Computed values

Mg2Mn(CN2)3 (space group P63/mcm)
functional: r²SCAN
compression modulus: 105 GPa

Hf2Zr2Ta2O13 (space group C2/m)
functional: r²SCAN
compression modulus: 193 GPa

As2Te (space group P-3m1)
functional: r2SCAN+D4
compression modulus: 38 GPa

Li2GeV2O8 (space group P-4)
functional: r²SCAN
compression modulus: 31 GPa

YCoGe (space group P4/nmm)
functional: r²SCAN
compression modulus: 89 GPa

CaY3O2N2 (space group P3m1)
functional: r²SCAN
compression modulus: 68 GPa

OsBeGe (space group P3112)
functional: r²SCAN
compression modulus: 232 GPa

PaTa2B3O12 (space group C2/c)
functional: r²SCAN
compression modulus: 160 GPa